{"compound": "Ta2V3Mo", "space_group": "R-3m", "method": "r²SCAN", "absorption cross section per unit volume of a small sphere in water from 400 to 700 nm [μm²/μm³]": 8.6, "absorption cross section per unit volume of a small sphere in water from 700 to 1350 nm [μm²/μm³]": 2.6}
{"compound": "Na3Ga3VO8", "space_group": "C2/m", "method": "HSE", "computed band gap [eV]": 2.97}
{"compound": "Rb3Tl4InI8", "space_group": "R-3m", "method": "r²SCAN+rVV10", "E_hull [meV per atom]": 26, "atomisation energy per atom [eV per atom]": 2.68, "ρ_calc [g/cm³]": 5.15, "DFT+SOC formation energy [eV per atom]": -0.992}
{"compound": "ScAu8Ga2", "space_group": "P-1", "method": "r²SCAN", "gallium 4p occupation number per atom": 2.4, "barycentre of the filled part of the Ga 4p band referenced to the Fermi energy [eV]": -4.53}
{"compound": "MnNi2Cu", "space_group": "P4/mmm", "method": "r²SCAN", "average volume per atom [Å^3/atom]": 11.6}
{"compound": "VRuRh", "space_group": "P63/mmc", "method": "r²SCAN", "imaginary part of the dielectric constant due to interband transitions at 0.5 eV": 37, "imaginary part of the dielectric constant due to interband transitions at 0.75 eV": 27, "imaginary part of the dielectric constant due to interband transitions at 1 eV": 50, "imaginary part of the dielectric constant due to interband transitions at 1.25 eV": 39, "imaginary part of the dielectric constant due to interband transitions at 1.5 eV": 53, "imaginary part of the dielectric constant due to interband transitions at 2 eV": 67}
{"compound": "Ca3Au2Sn3", "space_group": "Cmcm", "method": "r²SCAN", "absorption cross section per unit volume of a small sphere in water from 400 to 700 nm [μm²/μm³]": 15, "absorption cross section per unit volume of a small sphere in water from 700 to 1350 nm [μm²/μm³]": 6.3}
{"compound": "RaMn(CO3)F2", "space_group": "P63/m", "method": "r²SCAN+U", "principal EFG component Vzz at the F site [×10²¹ V/m²]": 3.27, "electric field gradient asymmetry η at the fluorine nucleus": 0.00}
{"compound": "KEuP4O12", "space_group": "P21", "method": "r²SCAN", "⟨V_Bader⟩(K) [Å3]": 19.9, "⟨V_Bader⟩(Eu) [Å3]": 14.7, "⟨V_Bader⟩(P) [Å3]": 2.9, "⟨V_Bader⟩(O) [Å3]": 16.3}
{"compound": "WMo4", "space_group": "C2/m", "method": "r²SCAN", "mean net atomic charge of W from Bader analysis [e]": -0.17, "mean net atomic charge of Mo from Bader analysis [e]": 0.04}
{"compound": "TaCoRh", "space_group": "P63/mmc", "method": "r²SCAN", "formation enthalpy [eV per atom]": -0.34}
{"compound": "C6H6N9Na3O3", "space_group": "P-62c", "method": "r²SCAN+rVV10", "K/G": 2.10, "speed of sound (longitudinal) [km s⁻¹]": 5.25, "S-wave velocity VS [km s⁻¹]": 2.83, "mean sound velocity vm [km s⁻¹]": 3.16, "Debye temperature [K]": 428, "theoretical minimum κL [W m⁻¹ K⁻¹]": 1.3}
{"compound": "AgZn2WO6", "space_group": "P1", "method": "r²SCAN", "bulk modulus K [GPa]": 96}
{"compound": "YMn6Ga2Sn4", "space_group": "P6/mmm", "system": "119Sn Mössbauer spectroscopy", "method": "r²SCAN", "average isomer shift relative to CaSnO3 or SnO2 [mm/s]": 2.03}
{"compound": "Sr5Au2N2", "space_group": "C2/m", "method": "r²SCAN+rVV10", "remark": "metallic, and in good metals electrons carry most of the heat", "K/G": 2.44, "speed of sound (longitudinal) [km s⁻¹]": 3.11, "S-wave velocity VS [km s⁻¹]": 1.60, "mean sound velocity vm [km s⁻¹]": 1.79, "Debye temperature [K]": 174, "theoretical minimum κL [W m⁻¹ K⁻¹]": 0.37}
{"compound": "Fe2Ta2O7", "space_group": "C2/m", "method": "r²SCAN+U", "Néel temperature TN [K]": 6.2, "magnetic transition temperature (MFA) [K]": 12, "asymptotic Curie temperature [K]": -10, "magnon bandwidth [meV]": 2.0, "maximum magnon propagation speed [km s⁻¹]": 0.67, "slowest spin-wave velocity vsw [km s⁻¹]": 0.20}